SrGdCuTe2Se (Cmcm) by HSE06 -> calculated bandgap 1.24 eV
yttrium oxyborate (#36) by r2SCAN -> calculated bandgap 4.97 eV